{"formula": "orthorhombic MoGa2 (010)", "sg": "Cmcm", "xc": "r2SCAN", "work function Φ [eV]": 4.28}
{"formula": "hexagonal Mo2ZnN (10-11)", "sg": "P63/mmc", "xc": "PBEsol", "work function Φ [eV]": 4.63}
{"formula": "TiMo2Au", "sg": "P42/mmc", "case": "(101) surface", "xc": "r2SCAN", "work function Φ [eV]": 4.22}
{"formula": "orthorhombic Pt4Si (110)", "sg": "Cmmm", "xc": "r2SCAN", "work function Φ [eV]": 5.10}
{"formula": "hexagonal Hg3Nb13N12 (0001)", "sg": "P-6m2", "xc": "r2SCAN", "work function Φ [eV]": 4.82}
{"formula": "MnFe2Co", "sg": "I4/mmm", "case": "(111) surface", "xc": "r2SCAN", "work function Φ [eV]": 4.35}
{"formula": "monoclinic Ta2FeOsAl2 (001)", "sg": "P21/m", "xc": "r2SCAN", "work function Φ [eV]": 4.35}
{"formula": "Mg2CuZn3", "sg": "P4332", "case": "(310) surface", "xc": "r2SCAN", "work function Φ [eV]": 4.09}
{"formula": "LaRu2Ge2", "sg": "I4/mmm", "case": "(105) surface", "xc": "PBEsol", "work function Φ [eV]": 3.65}
{"formula": "tetragonal V3WRe5Al (110)", "sg": "P4mm", "xc": "r2SCAN", "work function Φ [eV]": 4.92}
{"formula": "orthorhombic Zr3AlGe2Si3 (133)", "sg": "Cmcm", "xc": "r2SCAN", "work function Φ [eV]": 4.17}
{"formula": "orthorhombic AgNb2Se4 (001)", "sg": "Cmce", "xc": "r2SCAN", "work function Φ [eV]": 3.88}
{"formula": "WNiB", "sg": "C2/m", "case": "(11-2) surface, no spin", "xc": "r2SCAN", "work function Φ [eV]": 5.04}
{"formula": "tetragonal Fe7Ga (112)", "sg": "I4/mmm", "xc": "r2SCAN", "work function Φ [eV]": 4.14}
{"formula": "orthorhombic La3InTe2 (111)", "sg": "Cmcm", "xc": "r2SCAN+rVV10", "work function Φ [eV]": 3.08}
{"formula": "monoclinic Pt2Ge5 (20-1)", "sg": "C2/c", "xc": "r2SCAN", "work function Φ [eV]": 4.53}